DFT results

crystal & symmetry & system & functional & volume per atom [A^3/atom] \\
\hline
LaOsSi3 & I4mm & -2% biaxial strain in the (001) plane & SCAN+rVV10 & 17.6 \\